Task: estimate the r2SCAN+rVV10 result for SOBr₂ (Pca2₁).
Answer: occupation n_3p per S atom 2.6, VBM-referenced center of mass of the occupied S 3p partial DOS -5.18 eV, occupation n_4p per Br atom 5.1, VBM-referenced center of mass of the occupied Br 4p partial DOS -1.29 eV, occupation n_2p per O atom 4.6 and VBM-referenced center of mass of the occupied O 2p partial DOS -3.79 eV

Q: What does r2SCAN+rVV10 give for Tl₅UTe₅ (P1̄)?
A: The occupation n_6s per Tl atom is 1.9, the VBM-referenced center of mass of the occupied Tl 6s partial DOS is -4.98 eV, the occupation n_6p per Tl atom is 1.1, the occupation n_6d per U atom is 2.6, the occupation n_5f per U atom is 2.9 and the VBM-referenced center of mass of the occupied U 5f partial DOS is -0.92 eV.

Q: What does r2SCAN give for Sc₃AuZn₂ (P4/mmm)?
A: The occupation n_3d per Sc atom is 2.1, the occupied Sc 3d band centre relative to E_F is -1.82 eV, the occupation n_5d per Au atom is 9.6, the occupied Au 5d band centre relative to E_F is -5.25 eV, the occupation n_3d per Zn atom is 9.9 and the occupied Zn 3d band centre relative to E_F is -7.27 eV.

Q: What does r2SCAN give for LaNi₃Au₂ (P6/mmm)?
A: The occupation n_5d per Au atom is 9.6 and the occupied Au 5d band centre relative to E_F is -5.24 eV.